| Formula | System | Theory | Remark | Energy (enthalpy) relative to AbbA BccB stacking [meV per unit cell] | van der Waals gap (distance between facing atomic planes) [Å] | Change in electrostatic potential from the bottom vacuum to the top vacuum [mV] |
|---|---|---|---|---|---|---|
| a parallel bilayer of InSe with its upper layer shifted 1/6 of the cell's long diagonal from AbbA AbbA stacking | under a vertical pressure of 4 GPa, sites lettered from the bottom, anions in capitals, AbbA BccB is at 1/3 | r²SCAN+rVV10 | not checked against measurements | 182.52 | 2.965 | 4.6 |